DFT results

formula, case, theory, remark, contribution of the assigned motion to the band [%]
"OH-covered monoclinic HfO2(-111) (2.3 terminal OH nm⁻², 2.3 bridging OH nm⁻²)", "band of the torsion of OH bonded to Hf (mixed with the motion of the slab's own bonds; one mode per cell) at the reacting site before the step O-H* + Si(nPr)Cl3 → O-Si(nPr)Cl2* + HCl, 1.3 nm² surface cell", r2SCAN+rVV10, "less sure, as it couples to atoms that were held", 63
β-Si3N4(0001) surface terminated with 6.0 NH2 and 6.0 NH per nm², "band of the bend of NH bonded to two Si (the lower in wavenumber of 2 such; 3 modes per cell) at the reacting site before the step N-H* + HfI4 → N-HfI3* + HI, 1.5 nm² surface cell", r2SCAN+rVV10, -, 70
Ir(111) with no preadsorbed species, "band of the bend of CH bonded to two C, Ir and Ru (mixed with the C-C stretch of CH bonded to two C and Ru; wag of CH2 bonded to C and Ir; the highest in wavenumber of 3 such; one mode per cell) at the reacting site after the step Ru(EtCp)2 → C14H17Ru* + H* (Ru(EtCp)2 dissociates at a C-H bond of an ethyl's CH3), 1.0 nm² surface cell", r2SCAN+rVV10, the product may have lower forms, 36
amorphous InGaZnO4 with 6.9 OH per nm², "band of the bend of OH bonded to Al and In (the lower in wavenumber of 2 such; one mode per cell) at the reacting site after the step O-AlCl2* + H2O → O-AlCl(OH)* + HCl (earlier: AlCl3 monomer binds at O-H and loses Cl as HCl), 1.2 nm² cell", r2SCAN+rVV10, "one small patch, and a learned potential made the glass; noisy force constants; the product may have lower forms", 59